DFT results

Compound, Case, Method, Remark, "Infrared band strength per cell, summed over the two in-plane axes [km/mol]"
(101)-oriented alpha-cristobalite SiO2 with 4.9 Q3 Si-OH surface sites per nm², "band of the C-C stretch of CH bonded to two C and Hf (the lower in wavenumber of 2 such; 2 modes per cell) at the reacting site after the step O-H* + HfCp2Me2 → O-Hf(C5H5)2Me* + CH4, 1.6 nm² cell", DFT-PBEsol, "not checked against measurements; the product may have lower forms; rough, from few k-points", 0.7